- dissociative electron attachment to gas-phase SnCl(OH)2 forming OH⁻ and SnCl(OH): ωB97M-V//ωB97X-D3(BJ) (remark: not checked against measurements) thermochemical onset at 0 K 0.04 eV